Calculated properties

crystal, system, theory, remark, result
amorphous In-Ga-Zn-O (In:Ga:Zn = 1:1:4), "O atom (bonded to 1 Ga and 2 Zn; to 1 Ga and 3 Zn without the defect; 3.63 Å from the defect) at interstitial H (charge -1; as a hydroxyl; nearest metals In at 2.4 Å, Zn at 2.5 Å, In at 2.6 Å, Zn at 2.6 Å and Ga at 3.5 Å)", LAK on r²SCAN geometries, "such values missed their lab check; a learned potential made the glass; it may ionize in a larger cell; metals trap two of the electrons, and in HSE06 such forms are almost never as stable as charge +1", quadrupole coupling C_Q of ¹⁷O -4.02 MHz
bare (0001)-oriented α-Al2O3 substrate, "ordered monolayer of the phosphonic acid C4H11O3P (R-PO(OH)2 → RPO3H* + H*, R = butyl, H* on a surface anion), 5.11 molecules per nm², 1 per cell", r²SCAN+rVV10 on rev-vdW-DF2 geometries, "not checked against measurements; protons moved, so the layer isn't quite the equation's product; includes a rearrangement of the surface", "reaction energy per molecule (from the uncoated surface and the gas, negative if favourable) -3.98 eV"
low-density non-crystalline InGaZnO4 (mass density 5.24 g/cm³), "Zn atom (bonded to 4 O; 3.88 Å from the defect) at interstitial H (charge -1; as a hydroxyl; nearest metals Zn at 2.4 Å, In at 2.6 Å, In at 3.0 Å, Ga at 3.2 Å and Ga at 3.2 Å)", LAK on r²SCAN geometries, "such values missed their lab check; a learned potential made the glass; metals trap two of the electrons, and in HSE06 such forms are almost never as stable as charge +1; includes a lasting rearrangement of the glass", quadrupole coupling C_Q of ⁶⁷Zn -11.0 MHz
breakup of the free negative ion RhOF⁻ into RhO and F⁻ fragments, -, ωB97M-V//ωB97X-D3(BJ), not checked against measurements, dissociation energy at 0 K 3.47 eV